Computed values

Task: estimate the SCAN result for K3Ag3SbAs (space group R3m) (remark: doubtful: it includes the strain energy of another functional's geometry).
Answer: ΔHf -0.42 eV atom⁻¹

Task: estimate the DFT (r2SCAN) result for Sn4Ge4Se7S5 (space group P1).
Answer: me* 0.99 m₀

Task: estimate the MACE-MPA-0 (machine-learned potential) result for MgIn2SiO6 (space group I4/m).
Answer: highest Gamma-point phonon wavenumber of the calculated cell 873.3 cm⁻¹

Task: estimate the hybrid DFT (HSE06) result for the (100) surface of CaAl2Te4 (space group P4/nbm) (8.0 Å film).
Answer: electron affinity (EA) 3.50 eV